Calculations on 4H-germanium (-1.5% biaxial strain in the (0001) plane) with Tersoff (force field) yield a minimum optical phonon frequency ω_min at the Γ point (imaginary modes negative) of 77.37 cm⁻¹.
Calculations on Zr3S4 (Cmmm) (+3% biaxial strain in the (100) plane) with GGA-PBE yield an average volume per atom of 20.3 Å3/atom.
With MACE-MPA-0 (machine-learned potential), we obtain for SnSi₅Ge₆ (Cm, No. 8) (+0.5% uniaxial strain along [010]) an average volume per atom of 22.8 Å3/atom.
With GGA-PBEsol, we obtain for Ruddlesden–Popper Sr₃V₂O₇ (I4/mmm, No. 139) a density of states within about 0.4 eV of the Fermi energy of 0.302 states/eV per atom.
Calculations on ordered Ga₀.₅Al₀.₅Sb (C2/m, No. 12) with LDA yield an average volume per atom of 22.7 Å3/atom.
With GGA-PBEsol, we obtain for ScGa₅N₆ (Cm, No. 8) a density of 5.588 g/cm³, a mean nearest-neighbour distance of 1.953 Å, a unit-cell parameter a of 11.85 Å, a b-axis length of 3.231 Å, a unit-cell edge length c of 7.664 Å and a ∠(a, c) of the conventional cell of 104.7 °.
Calculations on NbWTi₂O₈ (P2/m, No. 10) (-2% biaxial strain in the (010) plane) with GGA-PBEsol yield an average volume per atom of 10.6 Å3/atom.
Calculations on CoAu₃Cu₂Sn₆ (P-3m1, No. 164) with GGA-PBE (remark: doubtful: it includes the strain energy of another functional's geometry) yield a formation energy per atom of -0.08 eV atom⁻¹.
With LDA, we obtain for Cd₃Zn₃S₅Se (Cm, No. 8) a formation energy per atom of -0.74 eV atom⁻¹.
With GGA-PBE, we obtain for CaHgZn2S4 (P3m1) (remark: doubtful) an average ε_∞ of 6.115 and a polarization-averaged long-wavelength refractive index of 2.473.
Calculations on NbW₃S₇Se (P3m1, No. 156) with optB86b-vdW yield a density of states within about 0.4 eV of the Fermi energy of 0.192 states/eV per atom.
With LAK, we obtain for Ba2AlTaO6 (P4/mmm) (+2% biaxial strain in the (100) plane) a calculated E_g of 1.50 eV.
Calculations on ordered W₀.₃₇₅Mo₀.₆₂₅ (C2, No. 5) (+2.4% biaxial strain in the (001) plane) with PET-OMAD-S (machine-learned potential) yield an average volume per atom of 15.9 Å3/atom.
With HSE, we obtain for NaMnH₃ (Pm-3m, No. 221) (+1.5% biaxial strain in the (111) plane) (remark: not the ground state) a magnetic moment per atom of 0.00 Bohr magnetons per atom.
With PET-OMat-S (machine-learned potential), we obtain for Co3NiSi8 (Cmmm) (+1% uniaxial strain along [100]) an average volume per atom of 12.9 Å3/atom.
Calculations on InMnBr3 (R3m) with GGA-PBEsol (remark: not the ground state) yield a formation energy per atom of -0.72 eV atom⁻¹.
With GGA-PBE, we obtain for Pr₂Co₂SiS₈ (Cmc2₁, No. 36) a formation energy per atom of -1.27 eV atom⁻¹.
Calculations on In2GaAlO4 (P312) with GGA-PBEsol yield a formation energy per atom of -1.89 eV atom⁻¹.
With optB88-vdW, we obtain for YScAlN₃ (P3m1, No. 156) an average volume per atom of 11.5 Å3/atom.
Calculations on Fe₃Pt₂Co₃ (P-4m2, No. 115) (-1% biaxial strain in the (001) plane) with PET-OMat-S (machine-learned potential) yield an E_strain of 1.832 meV atom⁻¹ and a half-trace of the in-plane stress tensor (compression negative) of -2.398 GPa.
Calculations on ordered Mo₀.₅W₀.₅C (P3m1, No. 156) with GGA-PBE yield an average volume per atom of 12.6 Å3/atom.
With GGA-PBEsol, we obtain for Ca₂VPtO₆ (C2/m, No. 12) a density of states within about 0.2 eV of the Fermi energy of 0.283 states/eV per atom, a spin polarisation in the vicinity of the Fermi level of 88.12 % and a largest on-site spin moment of 0.888 μ_B.
With r²SCAN, we obtain for AuTe₂I (Pmma, No. 51) (+1.5% uniaxial strain along [001]) an E_strain of 0.798 meV atom⁻¹ and an applied uniaxial stress (σ > 0 for tension) of 0.545 GPa.
Calculations on Mg₃Ag₂S₄ (P-43m, No. 215) with GGA-PBEsol yield a formation energy per atom of -0.88 eV atom⁻¹.